4H-SiC, $\mathrm{Si_{i}}$ defect, total magnetic moment 1 μB for q = -1 and 0 μB for q = -2
functional: DD-r2SCAN
remark: one charge is never the lowest (negative U)
(-/2-) thermodynamic transition level above the valence band edge: 3.06 eV
(-/2-) thermodynamic transition level below the conduction band edge: 0.44 eV

diamond cubic Si (Fd-3m), As on Si's site next to a vacancy of Si, net spin 1 μB at charge 0 and 0 μB at charge -1
functional: DD-r2SCAN
remark: the spin is unsure
acceptor ionization energy (0/-): 0.83 eV
(0/-) thermodynamic transition level below the conduction band edge: 0.32 eV

beta-Si3N4 (P63/m), S on N's site, on the 2c site with 3 Si neighbours at a mean 1.73 Å
functional: G0W0 from r2SCAN + r2SCAN relaxation energies
remark: the host's gap may be too narrow; not converged with the cell's size; not checked against measurements
(+/-) thermodynamic transition level above the valence band edge: 4.32 eV

α-quartz SiO$_{2}$, $\mathrm{Ir_{Si}}$ defect
functional: HSE06 hybrid DFT
remark: spin-orbit coupling matters here, and is left out; less sure for a partly filled d or f shell; a charge may not be stable; the carriers may be the host's own; the host's gap may be too narrow
(2+/+) thermodynamic transition level above the valence band edge: 0.13 eV
(2+/+) thermodynamic transition level below the conduction band edge: 7.70 eV

Ta on W's site beside an adatom of H in free-standing monolayer 2H-WSe2
functional: HSE06 hybrid DFT
remark: the same atoms are lower as another defect; a charge is only barely stable; such values missed their lab check
acceptor ionization energy (0/-): 2.00 eV
(0/-) thermodynamic transition level below the conduction band edge: 0.07 eV
ε(0/-1) − E$_{vac}$: -3.47 eV
(-/2-) thermodynamic transition level above the valence band edge: 2.50 eV
(-/2-) thermodynamic transition level below the conduction band edge: -0.42 eV
ε(-1/-2) − E$_{vac}$: -2.97 eV

wurtzite AlN, $\mathrm{V_{Al}}$-$\mathrm{V_{N}}$ pair, lowest formation energy configuration for each q
functional: DD-r2SCAN
remark: not checked against measurements
(-/2-) thermodynamic transition level above the valence band edge: 3.07 eV
shift per unit pressure of the (-1/-2) defect level measured from the valence band edge, E$_{T}$ − E$_{V}$: -16 meV/GPa
pressure coefficient of the (-1/-2) transition level relative to the conduction band, as depth below the CBM: 60 meV/GPa

O at an interstitial site in amorphous Ga-Zn oxide (Ga:Zn = 1:1 at. ratio), peroxo site (q = 0 geometry), O(1)–Zn 1.96/1.98 Å, O(2)–Ga 1.91 Å, O(2)–Zn 2.17 Å
functional: r2SCAN meta-GGA
remark: a learned potential made the glass; not checked against measurements, and a related check on crystals missed; one site in one model
(0/2-) thermodynamic transition level above the valence band edge: 0.83 eV

bixbyite In$_{2}$O$_{3}$ (Ia$\bar{3}$), $\mathrm{V_{In}}$ defect, lowest formation energy configuration for each q
functional: r2SCAN meta-GGA
remark: its two charges lie on unlike sites or axes; not checked against measurements
(0/3-) thermodynamic transition level above the valence band edge: 1.30 eV
shift per unit pressure of the (0/-3) defect level measured from the valence band edge, E$_{T}$ − E$_{V}$: 13 meV/GPa
pressure coefficient of the (0/-3) transition level relative to the conduction band, as depth below the CBM: 20 meV/GPa

monoclinic HfO2 (P21/c), Pb on Hf's site, net spin 1 μB at charge +1 and 0 μB at charge 0
functional: HSE06 hybrid DFT
remark: the host itself traps this carrier about as well
(+/0) thermodynamic transition level above the valence band edge: 0.20 eV
donor ionization energy (+/0): 5.52 eV

free-standing 2H-phase MoTe$_{2}$ monolayer with one Te atom replaced by CN
functional: HSE06 hybrid DFT
remark: such values missed their lab check
(+/0) thermodynamic transition level above the valence band edge: 0.80 eV
donor ionization energy (+/0): 0.77 eV
ε(+1/0) − E$_{vac}$: -4.42 eV
acceptor ionization energy (0/-): 1.36 eV
(0/-) thermodynamic transition level below the conduction band edge: 0.20 eV
ε(0/-1) − E$_{vac}$: -3.85 eV

tetragonal PbTiO$_{3}$ (P4mm), $\mathrm{H_{O}}$ defect, substitutional site 1b, coordination number 1 with Ti ligands, mean bond length at the site 1.76 Å
functional: DD-RSH-CAM
remark: this method missed its lab check
(+/0) thermodynamic transition level above the valence band edge: 2.33 eV
donor ionization energy (+/0): 1.55 eV

ordered Hf$_{0.5}$Zr$_{0.5}$O$_{2}$ (Pc), $\mathrm{Mg_{Hf}}$ defect, alloy with ordered site occupancies, energetically preferred defect structure taken separately for each charge
functional: r2SCAN meta-GGA
remark: not checked against measurements
(-/2-) thermodynamic transition level above the valence band edge: 0.41 eV
shift per unit pressure of the (-1/-2) defect level measured from the valence band edge, E$_{T}$ − E$_{V}$: 8 meV/GPa
pressure coefficient of the (-1/-2) transition level relative to the conduction band, as depth below the CBM: 5 meV/GPa

zinc-blende AlP (F-43m), Sb on Al's site
functional: G0W0 from r2SCAN + r2SCAN relaxation energies
remark: not converged with the cell's size; not checked against measurements
(2+/+) thermodynamic transition level above the valence band edge: 1.37 eV
(+/0) thermodynamic transition level above the valence band edge: 1.89 eV

α-Al2O3 (R-3c), F on O's site next to a vacancy of O, in its lowest form at each charge
functional: HSE06 hybrid DFT
remark: not checked against measurements
acceptor ionization energy (0/-): 7.08 eV
shift per unit pressure of the (0/-1) defect level measured from the valence band edge, E$_{T}$ − E$_{V}$: 30 meV/GPa
pressure coefficient of the (0/-1) transition level relative to the conduction band, as depth below the CBM: 22 meV/GPa

β-Ga$_{2}$O$_{3}$ (C2/m), $\mathrm{Mg_{Ga}}$ defect, Ga sublattice position coordinated by 6 O atoms, mean separation 2.00 Å, total spin magnetization 1 μB (charge state 0), 0 μB (charge state -1)
functional: r2SCAN meta-GGA
remark: this level is far from its measurements; this method missed its lab check
acceptor ionization energy (0/-): 0.23 eV
(0/-) thermodynamic transition level below the conduction band edge: 2.79 eV
experimental value: Ga2O3 (β, C2/m): defect level above the valence band = 1.05 eV (for Mg, acceptor, peak specific to Mg doping, approximate, PICTS)

As2Se3 (C2/m), Cu on As's site, on the 4i site with 6 Se neighbours at a mean 2.68 Å
functional: r2SCAN+rVV10 with HSE06 band edges
remark: less sure for a partly filled d or f shell; a charge may not be stable; a lower state may be missing; this method missed its lab check
(2-/4-) thermodynamic transition level above the valence band edge: 0.94 eV
(2-/4-) thermodynamic transition level below the conduction band edge: 0.12 eV

c-BAs, $\mathrm{Cu_{i}}$ defect
functional: r2SCAN with HSE06 band edges + a hydrogenic model with r2SCAN's band mass
remark: a lower state may be missing; less sure for a partly filled d or f shell
(+/0) thermodynamic transition level above the valence band edge: 1.78 eV
donor ionization energy (+/0): 0.05 eV

C on S's site beside C on S's site in the same plane in free-standing monolayer 2H-MoS2
functional: HSE06 hybrid DFT
remark: such values missed their lab check
(-/2-) thermodynamic transition level above the valence band edge: 2.57 eV
(-/2-) thermodynamic transition level below the conduction band edge: -0.34 eV
ε(-1/-2) − E$_{vac}$: -3.81 eV

1T-HfS$_{2}$ (P$\bar{3}$m1), $\mathrm{F_{i}}$ defect
functional: HSE06 hybrid DFT
remark: a lower state may be missing; this method missed its lab check
(+/-) thermodynamic transition level above the valence band edge: 0.63 eV
(+/-) thermodynamic transition level below the conduction band edge: 1.20 eV

P adatom defect in free-standing monolayer phosphorene
functional: r2SCAN+rVV10
remark: such values missed their lab check
(+/0) thermodynamic transition level above the valence band edge: 0.23 eV
donor ionization energy (+/0): 0.80 eV
ε(+1/0) − E$_{vac}$: -4.96 eV
acceptor ionization energy (0/-): 0.98 eV
(0/-) thermodynamic transition level below the conduction band edge: 0.05 eV
ε(0/-1) − E$_{vac}$: -4.21 eV

wurtzite GaN, $\mathrm{F_{N}}$-$\mathrm{O_{N}}$ pair, lowest formation energy configuration for each q
functional: r2SCAN meta-GGA
remark: the pair may not be bound; its two charges lie on unlike sites or axes; not checked against measurements
(3+/+) thermodynamic transition level above the valence band edge: 1.46 eV
shift per unit pressure of the (+3/+1) defect level measured from the valence band edge, E$_{T}$ − E$_{V}$: -10 meV/GPa
pressure coefficient of the (+3/+1) transition level relative to the conduction band, as depth below the CBM: 46 meV/GPa

fluorite CaF$_{2}$, $\mathrm{O_{F}}$ defect, lowest formation energy configuration for each q
functional: DD-r2SCAN
remark: a doubtful state; not checked against measurements
(+/0) thermodynamic transition level above the valence band edge: 3.92 eV
shift per unit pressure of the (+1/0) defect level measured from the valence band edge, E$_{T}$ − E$_{V}$: -28 meV/GPa
pressure coefficient of the (+1/0) transition level relative to the conduction band, as depth below the CBM: 99 meV/GPa

zinc-blende InP (F$\bar{4}$3m), $\mathrm{Ni_{In}}$ defect
functional: HSE06 hybrid DFT
remark: may be too deep; less sure for a partly filled d or f shell; this method missed its lab check
acceptor ionization energy (0/-): 0.34 eV
(0/-) thermodynamic transition level below the conduction band edge: 1.07 eV
experimental value: InP (F-43m): defect level above the valence band = 0.48 eV (for Ni, first acceptor, isolated substitutional, DLTS)

A-type La$_{2}$O$_{3}$, $\mathrm{W_{i}}$ defect
functional: HSE06 hybrid DFT
remark: a lower state may be missing; spin-orbit coupling matters here, and is left out; less sure for a partly filled d or f shell; r2SCAN misplaces the host's 4f levels; the host's gap may be too narrow; this method missed its lab check
(4+/2+) thermodynamic transition level above the valence band edge: 3.00 eV
(4+/2+) thermodynamic transition level below the conduction band edge: 2.27 eV
(2+/+) thermodynamic transition level above the valence band edge: 3.45 eV
(2+/+) thermodynamic transition level below the conduction band edge: 1.83 eV
(+/0) thermodynamic transition level above the valence band edge: 4.09 eV
donor ionization energy (+/0): 1.18 eV